Calculated properties

[MACE-MPA-0 (machine-learned potential)] O4 V2 Zr1 [Imma, no. 74] (remark: without LO-TO splitting): highest-frequency Γ mode without LO–TO splitting = 627 cm⁻¹